* Pt-In compound Pt₃In₇ [Im-3m]: DFT (r2SCAN) elastic constant (C11) 180 GPa, elastic constant (C12) 65.2 GPa, elastic constant (C44) 43.2 GPa
* RbSb2(PO4)(SO4)2 [P-1]: DFT (r2SCAN) elastic constant (C44) 17.3 GPa, elastic constant (C55) 18.1 GPa, elastic constant (C66) 16.1 GPa, elastic constant (C14) 2.3 GPa, elastic constant (C15) -0.5 GPa, elastic constant (C16) 0.3 GPa
* C₆H₁₆Br₄N₂Pb [P2₁/c]: r²SCAN+rVV10 elastic constant (C11) 21.1 GPa, elastic constant (C12) 9.3 GPa, elastic constant (C13) 12.4 GPa, elastic constant (C22) 19.2 GPa, elastic constant (C23) 12.9 GPa, elastic constant (C33) 22.8 GPa
* C₅H₄MgN₂O₅ [P2₁]: r²SCAN+rVV10 elastic constant (C44) 18.7 GPa, elastic constant (C55) 21.3 GPa, elastic constant (C66) 20.4 GPa, elastic constant (C15) -8.1 GPa, elastic constant (C25) -5.1 GPa, elastic constant (C35) -4.1 GPa